| Crystal | System | Method | Remark | Reaction energy of ligand uptake [eV] |
|---|---|---|---|---|
| fluorinated monoclinic ZrO2(-111), with 18.0 F per nm² | reaction Zr(C2H5)2* + F* + Zn(C2H5)2(g) → Zr(C2H5)3* + ZnF(C2H5)(g) at a top Zr atom (originally bonded to 6 F; already out on the surface, 6.4 Å from its lattice site), in a rebuilt form of the surface, 1.33 nm² cell | ωB97M-V//r²SCAN+rVV10 | not checked against measurements; the last uptake includes an O atom's return to its site; the surface has many rebuilt forms, and lower ones may exist; the surface is metastable, as it has a lower form | 1.32 |
| AgCl(100) | reaction Ag* + Cl* + HI(g) → AgI* + HCl(g) at a top Ag atom (originally bonded to 4 Cl), 1.81 nm² cell | RPBE//r²SCAN+rVV10 | not checked against measurements; the whole slab distorted, so it may not be the real surface | -0.33 |
| clean bixbyite Y2O3(111) | reaction YCl3* + THF(g) → YCl3(THF)* at a top Y atom (originally bonded to 5 O), 1.94 nm² cell | r²SCAN+rVV10 | not checked against measurements; a state may be metastable | -0.39 |
| α-AlF3(01-12) with one extra AlF3 formula unit | reaction Al(NH2)* + F* + NH3(g) → Al(NH2)2* + HF(g) at the added Al atom (originally bonded to 5 F), 1.92 nm² cell | RPBE//r²SCAN+rVV10 | not checked against measurements | 0.50 |
| (010) surface of YF3 | reaction Y* + F* + HBr(g) → YBr* + HF(g) at a top Y atom (originally bonded to 8 F), 1.66 nm² cell | ωB97M-V//r²SCAN+rVV10 | not checked against measurements | 0.03 |
| sixfold-coordinated site on ScF3(100) | reaction ScBr2* + F* + HBr(g) → ScBr3* + HF(g) at a top Sc atom (originally bonded to 6 F), 1.62 nm² cell | r²SCAN+rVV10 | not checked against measurements; a state may be metastable | 0.65 |
| α-PdCl2(110) | reaction Pd* + DME(g) → Pd(DME)* (DME = 1,2-dimethoxyethane) at a top Pd atom (originally bonded to 4 Cl), 1.55 nm² cell | rev-vdW-DF2//r²SCAN+rVV10 | not checked against measurements; a state may be metastable | 0.19 |
| HfF4(-111) | reaction Hf(C2H5)2* + F* + Zn(C2H5)2(g) → Hf(C2H5)3* + ZnF(C2H5)(g) at a top Hf atom (originally bonded to 6 F), 1.78 nm² cell | ωB97M-V//r²SCAN+rVV10 | not checked against measurements | 1.95 |